| crystal | case | functional | remark | binding-energy shift of the Si 2p photoemission line from its mean position in the defect-free Si interior [eV] |
|---|---|---|---|---|
| SiO<sub>2</sub> on (001) silicon (model 3) | Si atom (bonded to 1 O at 1.64 Å and 3 Si at 2.33 to 2.35 Å; 2.9 Å from the defect's centre; 2.4 Å into the Si from the interface) at a regular Si-Si bond with added F (charge 0; spin moment 1 μB; 0.5 Å into the Si from the interface) in a stack | r2SCAN ΔSCF on HSE06 geometries | atoms' shifts narrowly missed their lab check; one small model of the interface; the mean of any spin-split line; the passivant doesn't stay bonded at the defect; the named bond stays whole, and another breaks; the frozen core made Si's shifts 12% too large in test molecules | 0.58 |